Relaxed structures from a DFT study of N on Ge's site at the Lomer edge dislocation in Ge (Fd-3m)

They can include metastable forms and reference structures, such as a clean host or a free molecule. Learned potentials proposed many of the starting structures, and made any amorphous part.

The defect in the dipole's cell (Ge559N, charge +1), relaxed in r2SCAN:
560
Lattice="19.962 -20.1924 -2.0262 19.9653 20.1924 1.9898 0 0 16.0607" pbc="T T T"
Ge 20.048 -18.034 -0.021
Ge 22.152 -16.589 -0.024
Ge 18.167 -16.548 -0.023
Ge 20.502 -12.263 -0.023
Ge 24.507 -12.262 -0.026
Ge 16.603 -12.202 -0.019
Ge 12.659 -12.092 -0.017
Ge 14.669 -10.769 -0.016
Ge 18.576 -10.779 -0.019
Ge 22.509 -10.807 -0.025
Ge 26.573 -10.835 -0.027
Ge 8.641 -6.783 -0.006
Ge 12.639 -6.782 -0.011
Ge 16.528 -6.605 -0.017
Ge 20.422 -6.455 -0.023
Ge 24.456 -6.417 -0.026
Ge 28.58 -6.289 -0.028
Ge 32.674 -6.32 -0.03
Ge 10.642 -5.487 -0.007
Ge 6.775 -5.277 -0.006
Ge 14.511 -5.273 -0.01
Ge 18.368 -5.046 -0.018
Ge 22.368 -4.99 -0.023
Ge 34.826 -4.959 -0.032
Ge 26.428 -4.919 -0.027
Ge 30.65 -4.779 -0.029
Ge 9.391 -1.321 -0.009
Ge 11.883 -1.322 -0.005
Ge 5.634 -0.828 -0.004
Ge 15.636 -0.823 -0.014
Ge 1.607 -0.748 -0.003
Ge 19.662 -0.723 -0.019
Ge 27.698 -0.671 -0.026
Ge 37.499 -0.692 -0.037
Ge 33.398 -0.56 -0.034
Ge 23.859 -0.31 -0.021
Ge 25.004 2.198 1.684
Ge 22.241 -3.478 1.926
Ge 24.193 -1.958 1.922
Ge 28.397 -2 1.917
Ge 28.826 2.531 1.916
Ge 26.801 3.81 1.883
Ge 19.683 -19.442 1.987
Ge 22.338 -15.153 1.984
Ge 18.361 -15.129 1.985
Ge 20.398 -13.692 1.984
Ge 24.426 -13.731 1.982
Ge 16.523 -13.577 1.988
Ge 10.64 -9.437 2.001
Ge 14.668 -9.427 1.99
Ge 18.582 -9.38 1.987
Ge 22.516 -9.349 1.98
Ge 26.58 -9.328 1.98
Ge 30.612 -9.331 1.979
Ge 8.625 -8.116 2.002
Ge 12.659 -8.114 1.999
Ge 16.599 -7.978 1.992
Ge 20.511 -7.891 1.982
Ge 24.515 -7.894 1.977
Ge 28.595 -7.814 1.977
Ge 10.642 -4.185 2
Ge 6.865 -3.915 2.002
Ge 14.419 -3.912 1.997
Ge 18.185 -3.626 1.985
Ge 34.967 -3.496 1.976
Ge 26.36 -3.449 1.982
Ge 30.674 -3.279 2.008
Ge 8.867 -2.612 1.999
Ge 12.416 -2.61 2.003
Ge 5.19 -2.226 2.004
Ge 16.099 -2.219 1.994
Ge 20.066 -2.129 1.979
Ge 37.156 -2.112 1.971
Ge 33.001 -1.98 1.975
Ge 8.268 1.968 2.001
Ge 12.993 1.967 1.997
Ge 4.104 2.111 2.004
Ge 17.149 2.115 1.995
Ge 21.145 2.188 1.988
Ge 36.059 2.222 1.969
Ge 32.373 2.594 1.963
Ge 10.629 3.24 1.999
Ge 6.299 3.497 2
Ge 14.959 3.495 1.999
Ge 19.053 3.616 2.001
Ge 23.016 3.683 1.983
Ge 34.375 3.904 1.971
Ge 30.575 4.144 1.962
Ge 8.619 7.833 1.999
Ge 12.663 7.828 1.997
Ge 16.738 7.92 1.998
Ge 20.737 7.93 1.999
Ge 24.649 7.974 1.984
Ge 28.588 8.099 1.986
Ge 10.644 9.34 1.998
Ge 14.676 9.343 1.997
Ge 18.734 9.377 1.998
Ge 22.679 9.394 1.99
Ge 26.582 9.417 1.987
Ge 30.609 9.42 1.985
Ge 24.729 13.574 1.987
Ge 16.831 13.738 1.995
Ge 20.857 13.695 1.991
Ge 22.894 15.129 1.989
Ge 18.92 15.157 1.99
Ge 25.616 0.821 3.818
Ge 27.865 -0.596 3.917
Ge 26.699 5.18 3.928
Ge 20.051 -18.033 3.995
Ge 22.154 -16.587 3.992
Ge 18.172 -16.546 3.994
Ge 20.501 -12.262 3.991
Ge 24.506 -12.261 3.989
Ge 16.601 -12.204 3.995
Ge 12.653 -12.1 3.994
Ge 14.663 -10.774 3.997
Ge 18.574 -10.779 3.994
Ge 22.507 -10.805 3.988
Ge 26.572 -10.834 3.987
Ge 8.642 -6.786 4.01
Ge 12.639 -6.786 4.008
Ge 16.529 -6.605 3.998
Ge 20.437 -6.435 3.97
Ge 24.446 -6.421 3.982
Ge 28.577 -6.298 3.988
Ge 32.682 -6.33 4
Ge 10.641 -5.489 4.008
Ge 6.776 -5.278 4.01
Ge 14.51 -5.275 4.007
Ge 18.369 -5.044 3.993
Ge 22.384 -4.951 3.951
Ge 34.825 -4.958 3.984
Ge 26.421 -4.934 3.977
Ge 30.652 -4.803 3.996
Ge 9.391 -1.32 4.006
Ge 11.884 -1.322 4.01
Ge 5.633 -0.827 4.012
Ge 15.641 -0.824 3.999
Ge 1.605 -0.747 4.013
Ge 19.68 -0.733 3.99
Ge 23.73 -0.673 3.988
Ge 37.494 -0.69 3.978
Ge 33.389 -0.551 3.979
Ge 7.86 0.55 4.009
Ge 13.412 0.55 4.004
Ge 3.759 0.693 4.012
Ge 17.518 0.696 4
Ge 21.566 0.768 3.986
Ge 35.615 0.826 3.978
Ge 29.352 1.31 3.971
Ge 31.849 1.315 3.978
Ge 10.636 4.777 4.006
Ge 6.434 4.961 4.008
Ge 14.837 4.957 4.006
Ge 18.89 5.039 4.008
Ge 22.865 5.066 4.002
Ge 34.477 5.268 3.978
Ge 30.596 5.453 3.968
Ge 8.588 6.314 4.007
Ge 12.684 6.31 4.006
Ge 16.807 6.456 4.008
Ge 20.832 6.498 4.004
Ge 24.728 6.588 3.983
Ge 28.575 6.715 3.961
Ge 32.596 6.759 3.976
Ge 14.684 10.843 4.006
Ge 18.745 10.822 4.006
Ge 22.683 10.786 3.998
Ge 26.581 10.757 3.994
Ge 24.656 12.203 3.995
Ge 16.749 12.274 4.005
Ge 20.757 12.269 3.999
Ge 12.68 12.361 4.006
Ge 23.084 16.546 3.997
Ge 19.108 16.591 3.999
Ge 21.208 18.036 3.995
Ge 25.166 2.201 5.917
Ge 19.683 -19.442 6.002
Ge 22.339 -15.152 6
Ge 18.364 -15.127 6.002
Ge 20.401 -13.689 6
Ge 24.426 -13.729 5.997
Ge 16.529 -13.572 6.007
Ge 10.626 -9.465 6.012
Ge 14.664 -9.433 6.005
Ge 18.585 -9.373 5.995
Ge 22.512 -9.349 5.995
Ge 26.575 -9.328 5.995
Ge 30.611 -9.332 5.996
Ge 8.625 -8.122 6.017
Ge 12.647 -8.131 6.011
Ge 16.596 -7.98 6.006
Ge 20.515 -7.878 5.986
Ge 24.509 -7.894 5.991
Ge 28.59 -7.816 5.994
Ge 10.638 -4.185 6.014
Ge 6.863 -3.914 6.017
Ge 14.415 -3.911 6.011
Ge 18.172 -3.629 6
Ge 22.169 -3.568 5.993
Ge 26.284 -3.483 5.991
Ge 34.952 -3.492 5.989
Ge 30.62 -3.244 5.988
Ge 8.865 -2.61 6.013
Ge 12.412 -2.61 6.018
Ge 5.187 -2.225 6.019
Ge 16.093 -2.219 6.009
Ge 20.055 -2.138 6.002
Ge 24.093 -2.084 5.999
Ge 37.147 -2.108 5.985
Ge 28.248 -1.955 5.975
Ge 32.979 -1.968 5.988
Ge 8.27 1.968 6.017
Ge 13.003 1.966 6.012
Ge 4.106 2.112 6.019
Ge 17.172 2.109 6.008
Ge 21.199 2.158 6.001
Ge 36.066 2.223 5.985
Ge 28.835 2.593 5.983
Ge 32.386 2.6 5.988
Ge 10.635 3.24 6.014
Ge 6.301 3.497 6.016
Ge 14.974 3.492 6.013
Ge 19.092 3.598 6.01
Ge 23.093 3.632 5.994
Ge 26.834 3.895 5.986
Ge 34.387 3.91 5.989
Ge 30.608 4.17 5.989
Ge 8.619 7.834 6.014
Ge 12.665 7.828 6.014
Ge 16.742 7.918 6.015
Ge 20.75 7.914 6.013
Ge 24.658 7.961 5.994
Ge 28.57 8.059 5.975
Ge 10.644 9.34 6.014
Ge 14.679 9.343 6.014
Ge 18.743 9.368 6.013
Ge 22.686 9.384 6
Ge 26.585 9.408 5.998
Ge 30.592 9.394 5.986
Ge 24.73 13.572 6.004
Ge 16.831 13.74 6.011
Ge 20.858 13.694 6.008
Ge 22.895 15.128 6.004
Ge 18.921 15.157 6.007
Ge 20.051 -18.034 8.01
Ge 22.154 -16.587 8.007
Ge 18.173 -16.546 8.009
Ge 20.501 -12.259 8.009
Ge 24.504 -12.26 8.005
Ge 16.608 -12.194 8.013
Ge 12.656 -12.099 8.021
Ge 14.665 -10.771 8.017
Ge 18.583 -10.765 8.012
Ge 22.506 -10.802 8.006
Ge 26.57 -10.833 8.004
Ge 8.64 -6.786 8.022
Ge 12.635 -6.788 8.012
Ge 16.524 -6.607 8.012
Ge 20.409 -6.466 8.007
Ge 24.437 -6.433 8.004
Ge 28.564 -6.297 8.003
Ge 32.664 -6.309 8
Ge 10.639 -5.489 8.022
Ge 6.774 -5.278 8.023
Ge 14.506 -5.277 8.017
Ge 18.363 -5.046 8.011
Ge 22.351 -5.004 8.007
Ge 34.817 -4.953 7.997
Ge 26.408 -4.938 8.004
Ge 30.616 -4.769 8.001
Ge 9.391 -1.32 8.021
Ge 11.884 -1.322 8.025
Ge 5.633 -0.827 8.026
Ge 15.642 -0.825 8.016
Ge 1.605 -0.747 8.028
Ge 19.68 -0.738 8.011
Ge 23.731 -0.677 8.008
Ge 37.494 -0.69 7.993
Ge 27.839 -0.561 8.004
Ge 33.389 -0.553 7.997
Ge 13.414 0.55 8.02
Ge 7.86 0.55 8.024
Ge 3.759 0.693 8.027
Ge 17.522 0.693 8.018
Ge 21.573 0.756 8.014
Ge 25.616 0.83 8.009
Ge 35.616 0.827 7.994
Ge 29.364 1.316 7.999
Ge 31.859 1.317 8
Ge 10.638 4.777 8.021
Ge 6.435 4.961 8.024
Ge 14.845 4.953 8.02
Ge 18.908 5.028 8.016
Ge 22.9 5.037 8.013
Ge 26.731 5.249 8.004
Ge 34.483 5.272 7.998
Ge 30.608 5.467 8.001
Ge 8.589 6.314 8.022
Ge 12.689 6.307 8.02
Ge 16.82 6.446 8.018
Ge 20.857 6.477 8.016
Ge 24.73 6.601 8.01
Ge 28.605 6.755 8.006
Ge 32.608 6.768 7.999
Ge 26.585 10.747 8.008
Ge 14.687 10.839 8.025
Ge 18.747 10.821 8.017
Ge 22.689 10.777 8.011
Ge 24.66 12.196 8.009
Ge 16.75 12.273 8.017
Ge 20.762 12.263 8.013
Ge 12.684 12.354 8.027
Ge 23.08 16.547 8.012
Ge 19.1 16.593 8.013
Ge 21.204 18.037 8.01
Ge 19.683 -19.443 10.017
Ge 22.338 -15.152 10.015
Ge 18.361 -15.128 10.017
Ge 20.399 -13.69 10.015
Ge 24.425 -13.729 10.012
Ge 16.526 -13.573 10.019
Ge 10.64 -9.437 10.023
Ge 14.67 -9.426 10.021
Ge 18.588 -9.371 10.027
Ge 22.513 -9.349 10.016
Ge 26.576 -9.328 10.013
Ge 30.611 -9.332 10.007
Ge 8.626 -8.116 10.032
Ge 12.66 -8.114 10.025
Ge 16.601 -7.976 10.024
Ge 20.518 -7.876 10.031
Ge 24.51 -7.894 10.018
Ge 28.59 -7.816 10.011
Ge 10.638 -4.186 10.028
Ge 6.863 -3.915 10.031
Ge 14.413 -3.915 10.024
Ge 18.171 -3.63 10.018
Ge 22.169 -3.568 10.019
Ge 26.284 -3.483 10.015
Ge 34.952 -3.493 10.006
Ge 30.62 -3.246 10.014
Ge 8.865 -2.611 10.028
Ge 12.412 -2.611 10.033
Ge 5.187 -2.226 10.033
Ge 16.091 -2.221 10.025
Ge 20.054 -2.139 10.025
Ge 24.093 -2.083 10.019
Ge 37.148 -2.109 10
Ge 28.248 -1.955 10.033
Ge 32.979 -1.968 10.007
Ge 8.27 1.968 10.032
Ge 13.003 1.966 10.027
Ge 4.106 2.112 10.034
Ge 17.172 2.109 10.024
Ge 21.199 2.158 10.024
Ge 36.066 2.223 10.002
Ge 28.834 2.592 10.014
Ge 32.386 2.599 10.013
Ge 10.635 3.24 10.029
Ge 6.301 3.497 10.031
Ge 14.974 3.491 10.028
Ge 19.092 3.598 10.026
Ge 23.093 3.632 10.036
Ge 26.833 3.895 10.024
Ge 34.387 3.909 10.006
Ge 30.608 4.169 10.013
Ge 8.617 7.834 10.029
Ge 12.665 7.826 10.027
Ge 16.746 7.912 10.023
Ge 20.75 7.914 10.017
Ge 24.659 7.961 10.025
Ge 28.572 8.06 10.033
Ge 10.643 9.338 10.027
Ge 14.685 9.334 10.024
Ge 18.744 9.367 10.02
Ge 22.687 9.383 10.022
Ge 26.586 9.408 10.02
Ge 30.594 9.395 10.02
Ge 24.728 13.572 10.014
Ge 16.826 13.741 10.023
Ge 20.856 13.695 10.019
Ge 22.893 15.128 10.017
Ge 18.917 15.158 10.019
Ge 25.166 2.201 10.098
Ge 20.048 -18.034 12.025
Ge 22.152 -16.588 12.022
Ge 18.168 -16.548 12.024
Ge 20.502 -12.262 12.024
Ge 24.506 -12.261 12.021
Ge 16.604 -12.202 12.027
Ge 12.659 -12.092 12.032
Ge 14.669 -10.769 12.03
Ge 18.576 -10.778 12.028
Ge 22.508 -10.805 12.023
Ge 26.572 -10.835 12.02
Ge 8.641 -6.783 12.039
Ge 12.64 -6.782 12.033
Ge 16.53 -6.604 12.03
Ge 20.438 -6.433 12.045
Ge 24.447 -6.421 12.027
Ge 28.577 -6.299 12.017
Ge 32.682 -6.331 12.001
Ge 10.642 -5.487 12.038
Ge 6.775 -5.277 12.039
Ge 14.512 -5.273 12.036
Ge 18.37 -5.042 12.031
Ge 34.825 -4.96 12.01
Ge 26.422 -4.934 12.031
Ge 30.653 -4.804 12.006
Ge 9.391 -1.321 12.036
Ge 11.884 -1.322 12.04
Ge 5.633 -0.828 12.041
Ge 15.64 -0.826 12.031
Ge 1.605 -0.748 12.042
Ge 19.68 -0.733 12.033
Ge 23.729 -0.673 12.027
Ge 37.494 -0.691 12.008
Ge 33.389 -0.552 12.015
Ge 7.86 0.55 12.039
Ge 13.412 0.55 12.036
Ge 3.759 0.692 12.041
Ge 17.518 0.695 12.035
Ge 21.566 0.768 12.043
Ge 35.615 0.825 12.009
Ge 29.352 1.309 12.027
Ge 31.849 1.314 12.022
Ge 10.635 4.777 12.036
Ge 6.433 4.961 12.039
Ge 14.837 4.956 12.033
Ge 18.892 5.037 12.028
Ge 22.865 5.066 12.024
Ge 34.479 5.271 12.014
Ge 30.597 5.453 12.032
Ge 8.587 6.314 12.037
Ge 12.684 6.309 12.034
Ge 16.809 6.452 12.032
Ge 20.832 6.497 12.028
Ge 24.729 6.588 12.036
Ge 28.576 6.716 12.049
Ge 32.597 6.76 12.021
Ge 14.687 10.838 12.026
Ge 18.746 10.821 12.026
Ge 22.683 10.786 12.024
Ge 26.582 10.756 12.022
Ge 24.656 12.202 12.023
Ge 16.749 12.272 12.027
Ge 20.757 12.269 12.026
Ge 12.683 12.354 12.025
Ge 23.08 16.546 12.026
Ge 19.101 16.592 12.028
Ge 21.204 18.036 12.024
Ge 22.386 -4.949 12.065
Ge 27.866 -0.598 12.092
Ge 26.701 5.181 12.08
Ge 25.616 0.819 12.2
Ge 19.685 -19.444 14.032
Ge 22.338 -15.154 14.03
Ge 18.362 -15.129 14.032
Ge 20.4 -13.692 14.03
Ge 24.426 -13.731 14.028
Ge 16.527 -13.576 14.035
Ge 10.637 -9.439 14.042
Ge 14.668 -9.426 14.036
Ge 18.582 -9.38 14.034
Ge 22.517 -9.349 14.03
Ge 26.58 -9.328 14.028
Ge 30.612 -9.332 14.024
Ge 8.625 -8.115 14.048
Ge 12.658 -8.115 14.043
Ge 16.6 -7.977 14.039
Ge 20.511 -7.891 14.035
Ge 24.516 -7.894 14.032
Ge 28.595 -7.814 14.028
Ge 10.642 -4.184 14.045
Ge 6.865 -3.914 14.047
Ge 14.42 -3.91 14.042
Ge 18.184 -3.625 14.035
Ge 34.968 -3.498 14.019
Ge 26.361 -3.448 14.025
Ge 30.676 -3.279 13.995
Ge 8.867 -2.611 14.044
Ge 12.416 -2.609 14.048
Ge 5.189 -2.226 14.049
Ge 16.1 -2.218 14.042
Ge 20.066 -2.128 14.048
Ge 37.156 -2.112 14.015
Ge 33.002 -1.981 14.019
Ge 8.268 1.968 14.047
Ge 12.993 1.966 14.042
Ge 4.104 2.111 14.049
Ge 17.149 2.115 14.037
Ge 21.147 2.187 14.038
Ge 36.059 2.222 14.017
Ge 32.374 2.596 14.035
Ge 10.629 3.24 14.043
Ge 6.299 3.497 14.046
Ge 14.959 3.495 14.042
Ge 19.055 3.614 14.037
Ge 23.016 3.683 14.045
Ge 34.377 3.906 14.021
Ge 30.575 4.144 14.04
Ge 8.618 7.834 14.044
Ge 12.663 7.828 14.041
Ge 16.738 7.919 14.038
Ge 20.738 7.929 14.031
Ge 24.649 7.974 14.033
Ge 28.588 8.099 14.021
Ge 10.643 9.34 14.043
Ge 14.676 9.343 14.039
Ge 18.734 9.377 14.035
Ge 22.679 9.394 14.032
Ge 26.582 9.417 14.032
Ge 30.609 9.42 14.022
Ge 24.729 13.574 14.031
Ge 16.832 13.737 14.036
Ge 20.857 13.695 14.035
Ge 22.894 15.129 14.033
Ge 18.919 15.158 14.035
Ge 22.242 -3.475 14.087
Ge 24.195 -1.955 14.096
Ge 28.4 -2 14.094
Ge 28.826 2.531 14.08
Ge 26.8 3.81 14.126
Ge 25.005 2.196 14.332
Ge 17.505 0.704 16.048
Ge 21.524 0.798 16.045
Ge 35.619 0.819 16.024
Ge 29.34 1.131 16.03
N 24.863 1.323 16.04
Ge 31.842 1.287 16.029
Ge 14.833 4.957 16.05
Ge 18.885 5.044 16.047
Ge 22.833 5.095 16.043
Ge 26.752 5.291 16.033
Ge 34.482 5.27 16.027
Ge 30.606 5.468 16.03
Ge 12.682 6.31 16.05
Ge 16.802 6.458 16.049
Ge 20.814 6.522 16.046
Ge 24.718 6.602 16.04
Ge 28.623 6.786 16.036
Ge 32.607 6.766 16.029
Ge 14.684 10.843 16.047
Ge 18.744 10.823 16.046
Ge 22.681 10.787 16.041
Ge 26.581 10.758 16.039
Ge 24.655 12.203 16.039
Ge 16.748 12.274 16.046
Ge 20.756 12.27 16.043
Ge 12.68 12.36 16.048
Ge 23.083 16.546 16.042
Ge 19.107 16.591 16.043
Ge 21.208 18.036 16.04
Ge 7.86 0.55 16.055
Ge 13.408 0.552 16.051
Ge 3.76 0.692 16.057
Ge 10.634 4.777 16.051
Ge 6.434 4.96 16.054
Ge 8.587 6.314 16.052
